DFT results

According to r2SCAN+D3(BJ), monoclinic Al3AsInP2Sb (No. 8) has a calculated energy band gap of 1.3 eV. According to DFT-PBEsol, rhombohedral AlIn3N5Y (No. 160) has a lowest Γ-point phonon frequency excluding acoustic modes (imaginary reported as negative) of 37.47 cm-1. At the DFT (r2SCAN) level, scheelite-type yttrium orthovanadate (No. 88) (uniaxial strain ∥ [001]: -4.5%) (remark: doubtful) shows a harmonic mean of the directional hole effective masses of 2.152 m₀. At the DFT-PBEsol level, GeSnSTe (P4/mmm) shows a calculated energy band gap of 0.0 eV. At the DFT (r2SCAN) level, tetragonal B2V3 (No. 127) ((001)-plane biaxial strain: -0.8%) (remark: doubtful: two programs disagree under PBEsol) shows a power reflection coefficient at 589 nm of 53.93 %, an extinction coefficient k at 589 nm of 3.180 and an extinction coefficient k at 193 nm of 2.416. At the DFT-PBEsol level, tetragonal AgIn5La (No. 123) ((001)-plane biaxial strain: -2.25%) shows a strain energy of 6.016 meV per atom and a mean in-plane normal stress in the tension-positive convention of -1.802 GPa. According to HSE03, tetragonal Ir2NbTiY (No. 119) has an average DOS within approximately ±0.2 eV of the Fermi level of 0.544 states/eV per atom. According to TM, monoclinic AsB4N2P (No. 8) (lattice parameters set to B4N2PSb values) has an average DOS within approximately ±0.2 eV of the Fermi level of 0.200 states/eV per atom. According to DFT-PBEsol, trigonal Al5Co (No. 164) (lattice parameters set to PtAl5 values) has an average nearest-neighbour interatomic distance of 2.669 Å and a ⟨d⟩ from the Co site to its 12 NNs of 2.669 Å. At the SCAN+rVV10 level, tetragonal AgBiCu (No. 139) (uniaxial strain ∥ [100]: -1.2%) shows an average DOS within approximately ±0.2 eV of the Fermi level of 0.405 states/eV per atom, a strain energy of 0.695 meV per atom and a uniaxial stress σ (positive in tension) of -0.917 GPa. At the MEAM (force field) level, monoclinic CoCu11 (No. 12) (+4.5% biaxial strain parallel to (010), zero out-of-plane strain) shows a strain energy of 43.49 meV per atom and a mean in-plane normal stress in the tension-positive convention of 11.66 GPa. At the SevenNet-0 (machine-learned potential) level, orthorhombic F6NPdS2 (No. 65) (remark: doubtful: it includes the strain energy of another functional's geometry) shows a formation energy of -0.9 eV/atom.